Simulation summary

| formula | space group | system | expt. | method | specific surface energy [J/m2] |
|---|---|---|---|---|---|
| Ti (titanium) | Fm-3m, cubic | (0 0 1) surface plane, 6.2 Å thick layer | Ti (P63/mmc): mean surface energy 1.7 J/m² | PET-OMat-S (machine-learned potential) | 1.43 |